First-principles data

Crystal	Symmetry	Case	Theory	Remark	Result	experimental value
KScHf2O6	P4/mmm	-	HSE06 hybrid DFT	-	theoretical minimum direct band gap 3.634 eV	-
Zn2SSe	P3m1	+1% biaxial strain in the (0001) plane	PET-OMAD-S (machine-learned potential)	-	volume 21.1 Å³ per atom	-
ferroelectric orthorhombic ZrO2	-	+1% biaxial strain in the (001) plane	PET-OMAD-S (machine-learned potential)	-	softest optical mode frequency at q = 0 (negative if unstable) 111.5 1/cm	-
Mg2LaSbO6	R-3	-	DFT (PBE)	-	hole effective mass mh* harmonically averaged over directions 2.241 m_0	-
GaAl2B2N5	Cm	-1% uniaxial strain along [001]	DFT (PBEsol)	doubtful	hole effective mass mh* harmonically averaged over directions 0.853 m_0	-
Ba2TiSnO6	Pmm2	-	DFT (PBE)	-	volume 14.0 Å³ per atom	-
BaGa2ZrO6	P4/mmm	-	rSCAN	-	hole effective mass mh* harmonically averaged over directions 1.181 m_0	-
GaScSi2O7	C2	-	HSE06 hybrid DFT	-	theoretical band-gap energy 5.85 eV	-
wurtzite GaN	P63mc	-	HSE06@PBE	-	theoretical minimum direct band gap 2.900 eV	band gap = 3.4 eV (hexagonal)
Cu2MnGaSe4	I-4	-1% uniaxial strain along [001]	MACE-MPA-0 (machine-learned potential)	-	elastic strain energy 0.210 meV per atom; axial stress under uniaxial loading (tensile positive) -0.294 GPa	-
Au2CuSn3	P6_3/mcm	-	DFT (PBEsol)	-	electronic density of states near the Fermi level (within about 0.4 eV) 0.356 states/eV per atom	-
Bi2O2Se	I4/mmm	+1.5% uniaxial strain along [001]	GW (G₀W₀@PBE)	-	theoretical band-gap energy 0.98 eV	-
Sn3Si5	R3m	+2.4% biaxial strain in the (0001) plane	DFT-LDA	-	strain component in the direction normal to (0001) -1.091 %	-
ScInO3	R32	-4.5% biaxial strain in the (0001) plane	DFT (PBEsol)	-	theoretical minimum direct band gap 3.437 eV	-
In4GaP5	R3m	-	DFT (PBEsol)	-	conduction-band effective mass 0.06 m_0	-
W3MoSe6Te2	Pmm2	+5.4% shear strain between [010] and [001]	PBE0	-	theoretical band-gap energy 1.91 eV	-